Calculated properties

Crystal	Symmetry	Case	Method	Ionisation energy [eV]
Al1 As1 Pd1 Ti1(100)	#31	3.6 Å thick layer	GGA-PBE	4.25
zinc-blende SnC(110)	-	H-passivated thin film, t = 7.2 Å	GGA-PBEsol	4.54
Cd1 Sb1 Se3	-	two-dimensional crystal	LDA	5.69
hexagonal diamond Si(11$\bar{2}$0)	#194	H-passivated thin film, t = 9.5 Å	LDA	4.86
Ge1 I2 Y2	#166	two-dimensional crystal, 3 layers thick	PBE+D3(BJ)	4.48
As2 Ga3 Sb1(11$\bar{2}$0)	#156	4.1 Å thick layer	GGA-PBE	5.05
cubic BaCl$_{2}$(111)	-	4.2 Å thick layer	GGA-PBEsol	7.03
Al1 O4 Ta1(001)	#12	6.2 Å thick layer	GGA-PBE	6.80
2H-GaCuO$_{2}$(10$\bar{1}$0)	-	13.1 Å thick layer	HSE06+D3(BJ)	5.84
Bi4 Sb2 Te9	-	two-dimensional crystal	HSE06@PBE	5.32
chalcopyrite CuGaSe$_{2}$(110)	-	5.9 Å thick layer	PW91	5.29
ordered Cd$_{0.5}$Zn$_{0.5}$O(010)	#8	8.5 Å thick layer	GGA-PBEsol	5.91